Calculations on GeIO6Rb [P312] with r2SCAN yield a magnitude of the Ge quadrupole coupling constant of 6.91 MHz, a highest Ge NQR frequency of 1.15 MHz, an electric field gradient V_zz at I of 2.62 ×10²¹ V/m², an asymmetry parameter of the electric field gradient at I of 0.00, a magnitude of the I quadrupole coupling constant of 43.6 MHz and a highest I NQR frequency of 13.1 MHz.